DFT results

HSE06 predicts that BaSrCa2Cu2N2 in Amm2 has a formation energy of -0.4 eV/atom.